Compound; Symmetry; System; Functional; Remark; Result
α-cristobalite SiO2(101) with 4.9 single silanols per nm²; -; "band of the antisymmetric C-H stretch of CH3 bonded to N (the higher in wavenumber of 2 such; 6 modes per cell) at the reacting site after the step B-O-H* + Hf(NMe2)4 → B-O-Hf(NMe2)3* + HNMe2 (earlier: BCl3 binds at O-H and loses Cl as HCl, then H2O replaces the grafted group's Cl with OH, releasing HCl (twice)), 1.6 nm² cell"; r²SCAN+rVV10; the product may have lower forms; "mean length of the stretching bonds 1.094 Å; Cartesian force constant between the bond's two atoms (along the bond) 29.3 eV/Å²"
second transition state in the aqueous oxidation of the Si-Ge bond of SiH3-GeH3 (a cluster model of SiGe) by H2O2 with HF; -; "3 further explicit waters, etchant at 1 mol/L, its parts already together, multistep oxidation; at this point: Ge-O forms, Si-Ge breaks, O-O breaks and 2 H transfers"; ωB97M-V/SMD//B3LYP-D4; -; "Si-Ge Wiberg bond order (bond to the leaving group) 0.75; intrinsic atomic orbital charge on the central Si 0.66 e; intrinsic atomic orbital charge on the leaving Ge 0.16 e"
(10-10) face of beta-Si3N4 carrying 4.5 NH2 and 4.5 NH groups per square nanometer; -; "etch step (*N)2Si(OH)2 + H2O(g) + H2O(g) → (*N)Si(OH)3 + *NH + H2O(g) (H2O breaking the Si-N back bond, with a second H2O as the proton's relay; once the site has reacted with 1 H2O), lateral cell size: 1.32 nm²"; HSE06-D3(BJ)//r²SCAN+rVV10 with a CCSD(T) cluster correction; not checked against measurements; "co-adsorption energy of both molecules before reaction (negative if bound) -1.32 eV; reaction energy (from the separated reactants to the separated products) -0.20 eV; reaction energy (from the separated reactants to the adsorbed products, before desorption) -0.65 eV"
distorted cubic TaN(100) without adsorbates; -; "O atom (bonded to C, and to Ta of the surface; O-C 1.28 Å, O-surface Ta 2.11 Å; one of 2 alike) of intact adsorbed W(CO)6, surface coverage 0.65 nm⁻²"; r²SCAN on r²SCAN+rVV10 geometries; "the thin slab distorts; the surface is metastable, as it has a lower form; a lower magnetic state wasn't used"; "Bader charge of O (ground state) -1.19 e; Bader charge of O (with the core hole, counting its charge) -0.76 e; adsorbate's gain of Bader electrons with the core hole (which overstates the charge transfer) 0.86"
gaseous BEtCl; -; name: chloro(ethyl)boron; binary-encounter-Bethe (BEB) theory on G0W0 levels//ωB97X-D3(BJ); not checked against measurements; "electron-impact ionization rate coefficient (Maxwellian electrons, kT = 2 eV) 3.3e-16 m³/s; electron-impact ionization rate coefficient (Maxwellian electrons, kT = 3 eV) 2.4e-15 m³/s; electron-impact ionization rate coefficient (Maxwellian electrons, kT = 5 eV) 1.5e-14 m³/s; electron-impact ionization rate coefficient (Maxwellian electrons, kT = 10 eV) 8e-14 m³/s"
CHOH adsorbed on Mo(110) precovered with 2.3 acac per nm²; -; 1.75 nm² cell, acac: acetylacetonate; rev-vdW-DF2; "this method missed its lab check on clean surfaces; the layer has a lower arrangement that the search missed"; formation energy (against CH4(g), H2O(g) and H2(g)) 1.07 eV
4H-SiC; -; interstitial platinum (Pt_{i}), 4H, neutral charge state; r²SCAN; -; "distance from Pt to Si (the 2nd nearest Si) 2.26 Å; stretching force constant between Pt and Si (the 2nd nearest Si) 13.3 eV/Å²; distance from Pt to Si (the 3rd nearest Si) 2.29 Å; stretching force constant between Pt and Si (the 3rd nearest Si) 11.5 eV/Å²"
ordered Hf0.5Zr0.5O2; Pc, no. 7; vacancy–lanthanum defect pair (V_{O}–La_{Zr}), polar orthorhombic phase, Hf and Zr in alternate (001) planes, charge 0, spin 1/2, on the O site with 1 Hf and 2 Zr at a mean 2.11 Å, about C1 symmetry, nucleus: O with 2 Zr at 2.13 to 2.27 Å and 2 Hf at 2.14 to 2.17 Å, 2.17 Å from the atom with the most spin; HSE06; -; net p spin on the atom (in its PAW sphere) 0.004 electrons